Simulation summary

formula & space group & system & theory & result \\
\hline
VCr$_{2}$AlO$_{6}$ & R3 & - & r2SCAN+U & electron density-of-states effective mass 15 m_0; 300 K effective density of conduction-band states N$_{C}$ 1.5e+21 per cm³; energy offset of the next same-spin conduction band 0.80 eV; absolute energy difference between the majority- and minority-spin conduction band edges 0.73 eV; effective hole mass 7.1 m_0; m$_{h}$* (DOS) 12 m_0 \\
BaIr2In3 & Cmcm & 193Ir Mössbauer spectrum & r²SCAN & Ir isomer shift relative to Ir metal -0.86 mm/s \\
GdUH2I4 & P-6m2 & - & r2SCAN+rVV10 shifted to the HSE06 gap & long-wavelength refractive index 2.32; high-frequency relative permittivity 5.40; refractive index at 589 nm 2.73; static electronic birefringence 0.109; birefringence Δn at 589 nm 0.676; E$_{onset}$ (direct absorption, α = 1/μm) 1.90 eV \\
SrAg4Ga2 & Cmmm & - & r²SCAN & density of states at the Fermi level 0.37 per eV per atom \\